Crystal & Space group & System & Theory & Remark & Result \\
\hline
zinc monoxide (ZnO) & P6$_{3}$mc & 1/3[$\bar{1}$2$\bar{1}$0](10$\bar{1}$0) slip, glide-plane interlayer distance 1.86 Å, biaxially compressed by 2% parallel to the slip plane & DFT (r2SCAN) & not checked against measurements & unstable stacking-fault energy, relaxed only along the normal 976 mJ/m²; fraction of the full slip at which the generalized stacking fault energy peaks, relaxed only along the normal 0.5; ideal shear strength (atoms relaxed only normal to the slip plane) 10.38 GPa \\
the aqueous conversion of [TeO(OH)2(H2O)2] (square pyramidal, singlet) to [Te(OH)4(H2O)] (square pyramidal, singlet) & - & balanced by liquid water & ωB97M-V/SMD//B3LYP-D4 with 12 explicit outer waters and a learned potential's vibrations & not checked against measurements; unsure by about 10 kJ/mol & ΔG⦵ at 25 °C 9.0 kJ/mol \\
MoBr$_{4}$* on Si-terminated Mo$_{3}$Si(110) & - & - & r²SCAN+rVV10//rev-vdW-DF2 & the same calculation in rev-vdW-DF2 missed its lab check & adsorption energy, with more negative values meaning stronger binding -3.33 eV; formation energy with Mo(s), HBr(g) and H$_{2}$(g) as reference states -4.55 eV \\
gas-phase dissociation WCp(CO)2(NO)⁻ → W(CO)2(NO)⁻ + Cp & - & - & ωB97M-V//ωB97X-D3(BJ) & not checked against measurements; a ground state's spin is unsure; spin-contaminated & 0 K dissociation energy 4.75 eV \\
a-InGaZnO$_{4}$ obtained at a quenching rate of 3 K ps⁻¹ & - & O atom (bonded to 2 In and 1 Ga; 2.64 Å from the defect) at interstitial H (charge -1; as H on metal; nearest metals In at 1.9 Å, In at 2.0 Å, Ga at 2.7 Å, Ga at 2.8 Å and Zn at 3.0 Å) & LAK on r²SCAN geometries & such values missed their lab check; a learned potential made the glass; usually not the lowest form at this charge & ¹⁷O C_Q 4.63 MHz \\
WF$_{6}$ adsorbed on amorphous SiO$_{2}$ with 4.1 F per nm² & - & molecularly adsorbed at 0.69 per nm² & r²SCAN+rVV10 & one small patch, and a learned potential made the glass; the surface is metastable, as it has a lower form & shortest nonbonded W···O distance between adsorbate W and surface O 3.76 Å; largest adsorption-induced change in W-F bond length -0.005 Å \\
elementary step AlH3I* + TiI3* → TiHI3* + AlH2I* on Al-terminated Al3Ti(110) & - & - & harmonic transition-state theory on r²SCAN+rVV10//rev-vdW-DF2 & the same calculation in rev-vdW-DF2 missed its lab check on barriers; may include the slab's own magnetism & log10(k$_{f}$/s⁻¹) at 200 °C, per site at unit coverages 10.0; log10(k$_{f}$/s⁻¹) at 300 °C, per site at unit coverages 10.5; log10(k$_{f}$/s⁻¹) at 400 °C, per site at unit coverages 10.8; log₁₀(k_−1/s⁻¹), reverse step, per site with θ = 1 for each reacting adsorbate, T = 300 °C 8.7 \\
gaseous SiHClBr2 & - & name: dibromochlorosilane & ωB97M-V//ωB97X-D3(BJ) & - & Br 4p AO contribution to the excess-electron MO (optimized anion) 37 %; Si 3p AO contribution to the excess-electron MO (optimized anion) 28 %; Si 3s AO contribution to the excess-electron MO (optimized anion) 23 %; Cl 3p AO contribution to the excess-electron MO (optimized anion) 5 %; rms radius of the added electron's orbital at the anion equilibrium geometry 2.3 Å \\
CrB-type vanadium monoboride & - & - & hybrid DFT (HSE06) & not checked against measurements & ρ₀λ product along a (constant mean free path approximation) 19.6 ×10⁻¹⁶ Ω m²; (ρ₀λ)_b, constant mean free path 13.2 ×10⁻¹⁶ Ω m²; c-axis ρ₀λ figure of merit in the constant-mean-free-path approximation 12.5 ×10⁻¹⁶ Ω m²; direction-averaged ρ₀λ product (constant mean free path approximation) 14.5 ×10⁻¹⁶ Ω m² \\
H–Si(100)(2×1) with one Si–H bond per dimer atom & - & C atom (bonded to 2 H, and to 2 Si of the surface) of intact adsorbed CH2, adsorbed at an areal density of 0.85/nm² & r²SCAN on r²SCAN+rVV10 geometries & at best metastable, as a reacted form is lower; a bond of the surface opens & ground-state Bader charge of C -1.17 e; Q$_{Bader}$ of C (final state, incl. core-hole charge) -1.62 e; change in adsorbate Bader electron population from the ground state to the core-hole state (overestimates electron transfer) 0.53 \\
the gas-phase silylation Pt(CH3)3Cp + Si2H6 → Pt(SiH3)(CH3)2Cp + SiH3CH3 & - & - & ωB97X-D3(BJ) & - & ΔS$_{r}$(T = 298 K, P = 1 bar) -9.4 J/(mol K); change in zero-point energy on reaction 2.1 kJ/mol \\
Al,Sc-codoped m-HfO$_{2}$ (P21/c), 3.12% Al and 3.12% Sc per cation site, compensating V_O on 1.56% of O sites & - & zero stress, one Hf$_{30}$AlScO$_{63}$ special quasirandom structure (SQS) & DFT (r2SCAN) & not checked against measurements & relative energy (polar Pca2_1 phase = 0) -60.8 meV per formula unit \\